Calculated properties

We ran r2SCAN + spin-orbit coupling on C17H13NO4Ti in P2_1 and found that its valence spin splitting is 1 meV and its conduction spin splitting is 0.00 meV. We ran r2SCAN shifted to the HSE06 gap on Ba(BF4)F in Amm2 and found that its onset of direct absorption at 1 per μm is 9.59 eV, its calculated onset above band gap is 0.26 eV, its onset of direct absorption at 10 per μm is 10.37 eV, its direct absorption at 589 nm is 0.00 per μm and its efficiency of an ideal solar cell 0.5 μm thick by direct absorption is 0.0 %. We ran r2SCAN+rVV10 on NaAuNpSe3 in Cmcm and found that its electrons per atom (filled shells, Au 5d) is 9.5, its band centre from the valence band top (filled shells, Au 5d) is -3.97 eV, its electrons per atom (filled shells, Np 6d) is 2.4, its electrons per atom (filled shells, Np 5f) is 4.0, its band centre from the valence band top (filled shells, Np 5f) is -0.90 eV and its electrons per atom (filled shells, Se 4p) is 4.5. We ran r2SCAN+U on CoGa2TiO6 in R3 and found that its net magnetic moment is 0.00 μB per atom. When Ba2GdTaO6 in C2/m is calculated with r²SCAN, the hole mass (along b) is 1.6 m_e, the hole mass (at 4° from c) is 1.7 m_e and the hole mass (at 4° from the normal to the bc plane) is 1.9 m_e. When BiTiNbO6 in P-31c is calculated with r2SCAN shifted to the HSE06 gap, the onset of direct absorption at 1 per μm is 3.19 eV, the calculated onset above band gap is 0.41 eV, the onset of direct absorption at 10 per μm is 4.05 eV, the direct absorption at 589 nm is 0.00 per μm and the efficiency of an ideal solar cell 0.5 μm thick by direct absorption is 2.4 %. We ran r²SCAN on La4AmN5 in I4 and found that its formation energy is -1.45 eV per atom. We ran r2SCAN+rVV10 on K4Mg3Cl10 in I4/mmm and found that its formation energy is -2.27 eV per atom. When Fe4GaSb12 in Im-3 is calculated with r²SCAN, the mean Bader charge (Fe) is 0.07 e, the mean Bader charge (Ga) is 0.32 e and the mean Bader charge (Sb) is -0.05 e. We ran r²SCAN on TaNi5Zn2 in I4/mmm and found that its states at the Fermi level is 0.32 per eV per atom. We ran r²SCAN on CaPt2Au10 in Fmmm and found that its states at the Fermi level is 0.26 per eV per atom. We ran r²SCAN on Ru-99 Mossbauer data on Y3RuGe2 in Pnma and found that its isomer shift against Ru metal (Ru) is -0.12 mm/s, its quadrupole coupling (Ru) is 1.11 mm/s, its field gradient Vzz (Ru) is 14.4 ×10²¹ V/m² and its field gradient's asymmetry (Ru) is 0.38. When YCuS2 in Pnma is calculated with r2SCAN shifted to the HSE06 gap, the refractive index at long wavelengths is 2.57, the electronic permittivity is 6.60, the refractive index at 589 nm is 2.78, the birefringence at long wavelengths is 0.122, the birefringence at 589 nm is 0.187 and the onset of direct absorption at 1 per μm is 2.95 eV. We ran r2SCAN+rVV10 on TaBrCl4 in P-1 and found that its mean Bader basin volume (Ta) is 11.3 Å³, its mean Bader basin volume (Br) is 31.6 Å³ and its mean Bader basin volume (Cl) is 29.9 Å³. When C26H24N2NiO2S4 in P-1 is calculated with r2SCAN + spin-orbit coupling, the valence spin splitting is 0.00 meV, the valence spin splitting coefficient α is 0.00 eV Å, the conduction spin splitting is 0.00 meV and the conduction spin splitting coefficient α is 0.00 eV Å. We ran r2SCAN+U+rVV10 on LiTlMn2Cl6 in C2/c and found that its mean field temperature is 64 K and its Curie Weiss temperature is -65 K. When Mg5Pt4Ga in P4/mmm is calculated with r²SCAN (remark: elastically unstable), the elastic constant (C11) is 78.6 GPa, the elastic constant (C12) is 147 GPa, the elastic constant (C13) is 95.0 GPa, the elastic constant (C33) is 121 GPa, the elastic constant (C44) is 76.3 GPa and the elastic constant (C66) is 77.2 GPa. We ran r²SCAN on SrIr2Ga5 in Immm and found that its plasma frequency is 4.62 eV, its rms Fermi velocity is 6.06 ×10⁵ m/s, its resistivity times mean free path is 14.5 ×10⁻¹⁶ Ω m², its lowest plasma frequency is 4.23 eV, its highest plasma frequency is 5.29 eV and its resistivity times mean free path along best axis is 11.6 ×10⁻¹⁶ Ω m². We ran r²SCAN on Sn-119 Mossbauer data on Sc5SnSe4 in I4/m and found that its isomer shift against CaSnO3 or SnO2 (Sn) is 1.90 mm/s, its quadrupole splitting (Sn) is -0.06 mm/s, its field gradient Vzz (Sn) is 0.72 ×10²¹ V/m² and its field gradient's asymmetry (Sn) is 0.00. When Sc2IrSi2 in P4/mbm is calculated with r²SCAN, the interband ε2 (3 eV) is 17 and the interband ε2 (5 eV) is 9.6. We ran r2SCAN+rVV10 on Rb3SnBiSb2 in Cm and found that its mean Bader basin volume (Rb) is 32.6 Å³, its mean Bader basin volume (Sn) is 39.6 Å³, its mean Bader basin volume (Bi) is 56.2 Å³ and its mean Bader basin volume (Sb) is 47.5 Å³. When AgBi(SeO4)2 in I-4 is calculated with r²SCAN, the electrons per atom (filled shells, Se 4p) is 1.4, the band centre from the valence band top (filled shells, Se 4p) is -6.74 eV, the electrons per atom (filled shells, O 2p) is 4.9 and the band centre from the valence band top (filled shells, O 2p) is -3.64 eV. When AmTc2O8 in P-3m1 is calculated with HSE, the calculated band gap is 0.00 eV. When Bi2Cr3O8 in P6_3mc is calculated with r2SCAN+U, the nearest neighbours (Cr–O) is 1.94 Å and the nearest neighbours (Bi–O) is 2.09 Å. We ran r2SCAN+rVV10 on CBrF3 in P21/c and found that its electron density of states mass is 3.7 m_e, its effective density of conduction states at 300 K is 1.8e+20 per cm³, its distance to the next conduction band is 0.10 eV, its hole mass is 8.8 m_e, its hole density of states mass is 14 m_e and its effective density of valence states at 300 K is 1.3e+21 per cm³. When LaPt9In2 in R-3m is calculated with r²SCAN, the electrons per atom (filled shells, In 5s) is 1.3, the band centre from the Fermi level (filled shells, In 5s) is -4.82 eV, the electrons per atom (filled shells, In 5p) is 1.8 and the band centre from the Fermi level (filled shells, In 5p) is -4.36 eV. When KNaMnI4 in P2_1/m is calculated with r2SCAN+U+rVV10, the sizes of spin moments (with spin-orbit coupling, Mn) is 4.48 μB. When (C6H18N2)Cl2 in P-1 is calculated with r2SCAN+rVV10, the hole mass (at 8° from [1−10]) is 5.7 m_e, the hole mass (at 19° from [01−1]) is 7.6 m_e and the hole mass (at 21° from [111]) is 41 m_e. We ran r2SCAN+U+rVV10 on K2Ni(CO3)2·4H2O in P2_1/c and found that its elastic constant (C11) is 36.2 GPa, its elastic constant (C12) is 28.8 GPa, its elastic constant (C13) is 28.0 GPa, its elastic constant (C22) is 62.6 GPa, its elastic constant (C23) is 36.0 GPa and its elastic constant (C33) is 61.5 GPa. When SrCuAl2Si in I4mm is calculated with r²SCAN, the field gradient Vzz (Sr) is 3.28 ×10²¹ V/m², the field gradient's asymmetry (Sr) is 0.00, the quadrupole coupling size (Sr) is 24.2 MHz, the highest NQR line (Sr) is 4.04 MHz, the field gradient Vzz (Cu) is -1.60 ×10²¹ V/m² and the field gradient's asymmetry (Cu) is 0.00. We ran r2SCAN+rVV10 shifted to the HSE06 gap on NaTlCeS3 in P21/m and found that its refractive index at long wavelengths is 2.70, its electronic permittivity is 7.28, its refractive index at 589 nm is 3.08, its birefringence at long wavelengths is 0.156, its birefringence at 589 nm is 0.271 and its onset of direct absorption at 1 per μm is 1.62 eV. We ran r²SCAN on Nd3Os in Pnma (remark: 4f levels left out) and found that its calculated band gap is 0.00 eV.